## monoclinic ZrO2 (space group P21/c), interstitial N, charge +2, spin 1/2, about C1 symmetry, nucleus: Zr with 7 O at 2.04 to 2.46 Å, 3.3 Å from the atom with the most spin
HSE06 results
remark: the isotropic part lacks core polarization
anisotropic component (A∥ − A_iso)/2 of the ⁹¹Zr hyperfine tensor: -1.35 MHz